{"formula": "gaseous RhCl2(OH)", "case": "name: dichloro(hydroxo)rhodium", "xc": "G0W0@ωB97X-D3(BJ)//ωB97X-D3(BJ)", "remark": "not checked against measurements; a ground state's spin is unsure", "binding energy of occupied level 7, counted from the highest, with levels of like energy grouped [eV]": 13.5, "binding energy of occupied level 8, counted from the highest, with levels of like energy grouped [eV]": 13.7, "binding energy of occupied level 9, counted from the highest, with levels of like energy grouped [eV]": 14.4, "binding energy of occupied level 10, counted from the highest, with levels of like energy grouped [eV]": 14.6, "binding energy of occupied level 11, counted from the highest, with levels of like energy grouped [eV]": 18.1, "binding energy of occupied level 12, counted from the highest, with levels of like energy grouped [eV]": 24.9}
{"formula": "gaseous Sn(OH)", "case": "name: hydroxotin", "xc": "G0W0@ωB97X-D3(BJ)//ωB97X-D3(BJ)", "remark": "not checked against measurements", "binding energy of occupied level 7, counted from the highest, with levels of like energy grouped [eV]": 16.5, "binding energy of occupied level 8, counted from the highest, with levels of like energy grouped [eV]": 16.7, "binding energy of occupied level 9, counted from the highest, with levels of like energy grouped [eV]": 29.9}
{"formula": "gaseous Ni(dmap)", "case": "name: (1-dimethylamino-2-propoxo)nickel", "xc": "G0W0@ωB97X-D3(BJ)//ωB97X-D3(BJ)", "remark": "not checked against measurements", "binding energy of occupied level 7, counted from the highest, with levels of like energy grouped [eV]": 8.1, "binding energy of occupied level 8, counted from the highest, with levels of like energy grouped [eV]": 8.5, "binding energy of occupied level 9, counted from the highest, with levels of like energy grouped [eV]": 8.7, "binding energy of occupied level 10, counted from the highest, with levels of like energy grouped [eV]": 8.8, "binding energy of occupied level 11, counted from the highest, with levels of like energy grouped [eV]": 9.0, "binding energy of occupied level 12, counted from the highest, with levels of like energy grouped [eV]": 9.7}
{"formula": "gaseous Ir(Me-amd)(C2H4)", "case": "name: (N,N'-dimethylacetamidinato)(ethylene)iridium", "xc": "G0W0@ωB97X-D3(BJ)//ωB97X-D3(BJ)", "remark": "not checked against measurements", "binding energy of occupied level 7, counted from the highest, with levels of like energy grouped [eV]": 11.3, "binding energy of occupied level 8, counted from the highest, with levels of like energy grouped [eV]": 11.9, "binding energy of occupied level 9, counted from the highest, with levels of like energy grouped [eV]": 12.1, "binding energy of occupied level 10, counted from the highest, with levels of like energy grouped [eV]": 12.1, "binding energy of occupied level 11, counted from the highest, with levels of like energy grouped [eV]": 13.7, "binding energy of occupied level 12, counted from the highest, with levels of like energy grouped [eV]": 14.3}
{"formula": "gaseous Ru(PhEt)", "case": "name: (ethylbenzene)ruthenium", "xc": "G0W0@ωB97X-D3(BJ)//ωB97X-D3(BJ)", "remark": "not checked against measurements", "binding energy of occupied level 7, counted from the highest, with levels of like energy grouped [eV]": 10.0, "binding energy of occupied level 8, counted from the highest, with levels of like energy grouped [eV]": 10.2, "binding energy of occupied level 9, counted from the highest, with levels of like energy grouped [eV]": 10.4, "binding energy of occupied level 10, counted from the highest, with levels of like energy grouped [eV]": 11.8, "binding energy of occupied level 11, counted from the highest, with levels of like energy grouped [eV]": 12.0, "binding energy of occupied level 12, counted from the highest, with levels of like energy grouped [eV]": 12.5}
{"formula": "gaseous Ir(iPr-amd)", "case": "name: (N,N'-diisopropylacetamidinato)iridium", "xc": "G0W0@ωB97X-D3(BJ)//ωB97X-D3(BJ)", "remark": "not checked against measurements", "binding energy of occupied level 7, counted from the highest, with levels of like energy grouped [eV]": 11.5, "binding energy of occupied level 8, counted from the highest, with levels of like energy grouped [eV]": 12.4, "binding energy of occupied level 9, counted from the highest, with levels of like energy grouped [eV]": 12.5, "binding energy of occupied level 10, counted from the highest, with levels of like energy grouped [eV]": 12.8, "binding energy of occupied level 11, counted from the highest, with levels of like energy grouped [eV]": 13.1, "binding energy of occupied level 12, counted from the highest, with levels of like energy grouped [eV]": 13.6}
{"formula": "gaseous PdF3", "case": "name: palladium trifluoride", "xc": "G0W0@ωB97X-D3(BJ)//ωB97X-D3(BJ)", "remark": "not checked against measurements", "binding energy of occupied level 7, counted from the highest, with levels of like energy grouped [eV]": 15.3, "binding energy of occupied level 8, counted from the highest, with levels of like energy grouped [eV]": 15.5, "binding energy of occupied level 9, counted from the highest, with levels of like energy grouped [eV]": 15.7, "binding energy of occupied level 10, counted from the highest, with levels of like energy grouped [eV]": 15.9, "binding energy of occupied level 11, counted from the highest, with levels of like energy grouped [eV]": 16.4, "binding energy of occupied level 12, counted from the highest, with levels of like energy grouped [eV]": 17.3}
{"formula": "gaseous AsH(iPr)", "case": "name: hydrido(isopropyl)arsenic", "xc": "G0W0@ωB97X-D3(BJ)//ωB97X-D3(BJ)", "remark": "not checked against measurements", "binding energy of occupied level 7, counted from the highest, with levels of like energy grouped [eV]": 13.9, "binding energy of occupied level 8, counted from the highest, with levels of like energy grouped [eV]": 14.4, "binding energy of occupied level 9, counted from the highest, with levels of like energy grouped [eV]": 15.0, "binding energy of occupied level 10, counted from the highest, with levels of like energy grouped [eV]": 15.7, "binding energy of occupied level 11, counted from the highest, with levels of like energy grouped [eV]": 18.1, "binding energy of occupied level 12, counted from the highest, with levels of like energy grouped [eV]": 18.5}
{"formula": "gaseous Mo(NMe2)2", "case": "name: bis(dimethylamido)molybdenum", "xc": "G0W0@ωB97X-D3(BJ)//ωB97X-D3(BJ)", "remark": "not checked against measurements", "binding energy of occupied level 7, counted from the highest, with levels of like energy grouped [eV]": 8.7, "binding energy of occupied level 8, counted from the highest, with levels of like energy grouped [eV]": 8.8, "binding energy of occupied level 9, counted from the highest, with levels of like energy grouped [eV]": 10.6, "binding energy of occupied level 10, counted from the highest, with levels of like energy grouped [eV]": 10.9, "binding energy of occupied level 11, counted from the highest, with levels of like energy grouped [eV]": 11.8, "binding energy of occupied level 12, counted from the highest, with levels of like energy grouped [eV]": 12.1}
{"formula": "gaseous SeOF2", "case": "name: difluorooxoselenium", "xc": "G0W0@ωB97X-D3(BJ)//ωB97X-D3(BJ)", "binding energy of occupied level 7, counted from the highest, with levels of like energy grouped [eV]": 17.9, "binding energy of occupied level 8, counted from the highest, with levels of like energy grouped [eV]": 18.7}
{"formula": "gaseous Si(nBu)F2", "case": "name: butyldifluorosilicon", "xc": "G0W0@ωB97X-D3(BJ)//ωB97X-D3(BJ)", "remark": "not checked against measurements", "binding energy of occupied level 7, counted from the highest, with levels of like energy grouped [eV]": 13.6, "binding energy of occupied level 8, counted from the highest, with levels of like energy grouped [eV]": 14.5, "binding energy of occupied level 9, counted from the highest, with levels of like energy grouped [eV]": 15.2, "binding energy of occupied level 10, counted from the highest, with levels of like energy grouped [eV]": 15.3, "binding energy of occupied level 11, counted from the highest, with levels of like energy grouped [eV]": 15.4, "binding energy of occupied level 12, counted from the highest, with levels of like energy grouped [eV]": 15.4}
{"formula": "gaseous Ti(NH2)2", "case": "name: diamidotitanium", "xc": "G0W0@ωB97X-D3(BJ)//ωB97X-D3(BJ)", "remark": "not checked against measurements", "binding energy of occupied level 7, counted from the highest, with levels of like energy grouped [eV]": 15.6, "binding energy of occupied level 8, counted from the highest, with levels of like energy grouped [eV]": 25.2}
{"formula": "gaseous Ti(OEt)", "case": "name: ethoxotitanium", "xc": "G0W0@ωB97X-D3(BJ)//ωB97X-D3(BJ)", "remark": "not checked against measurements; a ground state's spin is unsure", "binding energy of occupied level 7, counted from the highest, with levels of like energy grouped [eV]": 15.8, "binding energy of occupied level 8, counted from the highest, with levels of like energy grouped [eV]": 19.9, "binding energy of occupied level 9, counted from the highest, with levels of like energy grouped [eV]": 23.6, "binding energy of occupied level 10, counted from the highest, with levels of like energy grouped [eV]": 29.5}
{"formula": "gaseous SiCl2(C2H4)", "case": "name: dichloro(ethylene)silicon", "xc": "G0W0@ωB97X-D3(BJ)//ωB97X-D3(BJ)", "binding energy of occupied level 7, counted from the highest, with levels of like energy grouped [eV]": 13.5, "binding energy of occupied level 8, counted from the highest, with levels of like energy grouped [eV]": 14.2, "binding energy of occupied level 9, counted from the highest, with levels of like energy grouped [eV]": 15.3, "binding energy of occupied level 10, counted from the highest, with levels of like energy grouped [eV]": 16.2, "binding energy of occupied level 11, counted from the highest, with levels of like energy grouped [eV]": 17.4}
{"formula": "gaseous ReI2", "case": "name: rhenium diiodide", "xc": "G0W0@ωB97X-D3(BJ)//ωB97X-D3(BJ)", "remark": "not checked against measurements", "binding energy of occupied level 7, counted from the highest, with levels of like energy grouped [eV]": 11.2, "binding energy of occupied level 8, counted from the highest, with levels of like energy grouped [eV]": 12.0, "binding energy of occupied level 9, counted from the highest, with levels of like energy grouped [eV]": 12.2, "binding energy of occupied level 10, counted from the highest, with levels of like energy grouped [eV]": 13.0, "binding energy of occupied level 11, counted from the highest, with levels of like energy grouped [eV]": 20.7, "binding energy of occupied level 12, counted from the highest, with levels of like energy grouped [eV]": 21.2}
{"formula": "gaseous Hf(OMe)4(CO)", "case": "name: carbonyltetramethoxohafnium", "xc": "G0W0@ωB97X-D3(BJ)//ωB97X-D3(BJ)", "remark": "not checked against measurements", "binding energy of occupied level 7, counted from the highest, with levels of like energy grouped [eV]": 15.2, "binding energy of occupied level 8, counted from the highest, with levels of like energy grouped [eV]": 15.2, "binding energy of occupied level 9, counted from the highest, with levels of like energy grouped [eV]": 15.5, "binding energy of occupied level 10, counted from the highest, with levels of like energy grouped [eV]": 17.1, "binding energy of occupied level 11, counted from the highest, with levels of like energy grouped [eV]": 19.9, "binding energy of occupied level 12, counted from the highest, with levels of like energy grouped [eV]": 21.7}